{"compound": "3C-SiC", "space_group": "F-43m", "system": "Co on Si's site, net spin 1 μB at charge 0 and 2 μB at charge -1, in a metastable form at charge -1", "method": "HISS", "remark": "such values missed their lab check", "vertical transition energy for radiative electron capture, initial charge state 0 [eV]": 0.92, "vertical excitation energy from the defect level to the CBM, initial charge state -1 [eV]": 1.60, "vertical PL energy, valence band hole captured by the defect at q = -1 [eV]": 1.15, "E_abs for hole photoemission to the valence band from q = 0 (vertical) [eV]": 1.83}
{"compound": "diamond cubic Si", "space_group": "Fd-3m", "system": "N on Si's site next to Zn on Si's site, net spin 1 μB at charge 0 and 0 μB at charge -1", "method": "hybrid DFT (HSE06)", "remark": "such energies were too low in their lab check", "vertical transition energy for radiative electron capture, initial charge state 0 [eV]": 0.69, "E_abs for hole photoemission to the valence band from q = 0 (vertical) [eV]": 0.46}
{"compound": "monoclinic hafnium oxide", "system": "(Hᵢ + Ti_Hf) complex, net spin moment: 0 μB for charge +1, 1 μB for charge 0, metastable defect configuration for charge +1", "method": "DD-r²SCAN", "remark": "the host also self-traps holes; such values missed their lab check", "vertical PL energy, valence band hole captured by the defect at q = 0 [eV]": 2.54, "E_abs for hole photoemission to the valence band from q = +1 (vertical) [eV]": 4.70}
{"compound": "anatase TiO2", "space_group": "I41/amd", "system": "Cr on Ti's site, net spin 2 μB at charge +2 and 1 μB at charge +1", "method": "DFT (r2SCAN)", "remark": "the same atoms are lower as another defect; the spin is unsure; such energies were too low in their lab check", "vertical transition energy for radiative electron capture, initial charge state +2 [eV]": 1.44}
{"compound": "monoclinic ZrO2", "space_group": "P21/c", "system": "As on Zr's site, net spin 1 μB at charge 0 and 0 μB at charge -1", "method": "HISS", "remark": "one charge is never the lowest (negative U); such values missed their lab check", "vertical transition energy for radiative electron capture, initial charge state 0 [eV]": 2.29, "vertical excitation energy from the defect level to the CBM, initial charge state -1 [eV]": 4.96}
{"compound": "hexagonal La2O3", "space_group": "P-3m1", "system": "N on O's site, net spin 1 μB at charge +4 and 2 μB at charge +3, in a metastable form at charge +4", "method": "HISS", "remark": "may be a broken-symmetry spin state; one charge is never the lowest (negative U); such values missed their lab check", "vertical transition energy for radiative electron capture, initial charge state +4 [eV]": 4.02}
{"compound": "wurtzite GaN", "space_group": "P63mc", "system": "S on N's site next to a vacancy of Ga, net spin 2 μB at charge 0 and 1 μB at charge -1", "method": "DFT (r2SCAN)", "remark": "such energies were too low in their lab check", "vertical transition energy for radiative electron capture, initial charge state 0 [eV]": 0.92, "vertical excitation energy from the defect level to the CBM, initial charge state -1 [eV]": 1.74, "vertical PL energy, valence band hole captured by the defect at q = -1 [eV]": 0.62, "E_abs for hole photoemission to the valence band from q = 0 (vertical) [eV]": 1.44}
{"compound": "beta-silicon nitride", "system": "(Mg_Si + Hf_Si) complex, total magnetization (μB): 1 for q = -1, 0 for q = -2", "method": "HISS", "remark": "such values missed their lab check", "vertical transition energy for radiative electron capture, initial charge state -1 [eV]": 3.64, "vertical excitation energy from the defect level to the CBM, initial charge state -2 [eV]": 5.51, "vertical PL energy, valence band hole captured by the defect at q = -2 [eV]": 1.11, "E_abs for hole photoemission to the valence band from q = -1 (vertical) [eV]": 2.99}